{"formula": "SrBi2O4", "sg": "C2/m", "case": "-1% biaxial strain in the (100) plane", "xc": "r2SCAN+D3(BJ)", "remark": "doubtful", "hole effective mass (harmonic mean over directions) [m_e]": 1.735}
{"formula": "orthorhombic PbSrCu₂Lu₂S₆", "sg": "Amm2, orthorhombic", "xc": "r2SCAN meta-GGA", "remark": "doubtful", "hole effective mass (harmonic mean over directions) [m_e]": 1.355}